Calculated properties

crystal, system, functional, remark, N-H bond length (min) [Å], longest N–H bond [Å], N–Si bond length [Å], d(N–Si_ads) [Å], H···acceptor distance of the hydrogen bond donated to N [Å]
"Si3N4(0001) (β phase, NH2: 6.0 nm⁻², NH: 6.0 nm⁻²)", "surface N atom (bonded to 2 H and Si, and to Si of the adsorbate; donating an H bond to N; level with the adsorbate-free surface's top heavy atom) beside the adsorbed product of the step N-H* + N-Si(SiCl3)Cl2* → (N)2Si(SiCl3)Cl* + HCl (earlier: Si2Cl6 binds at N-H and loses Cl as HCl; SiCl3 = trichlorosilyl), at a coverage of 0.67/nm²", r2SCAN+rVV10, the product may have lower forms, 1.02, 1.03, 1.78, 2.07, 1.88